Task: estimate the HSE06 on r2SCAN geometries result for a Ga atom (bonded to 4 O; 3.22 Å from the defect) at an O vacancy (charge +2; the missing O was bonded to 3 Ga; nearest metals Ga at 2.2 Å, Ga at 2.6 Å, Ga at 2.9 Å, Ga at 3.1 Å and Ga at 3.1 Å) in amorphous In-Ga oxide (In:Ga = 1:5) (remark: such values missed their lab check; a learned potential made the glass).
Answer: nuclear quadrupole coupling constant C_Q of ⁷¹Ga 16.3 MHz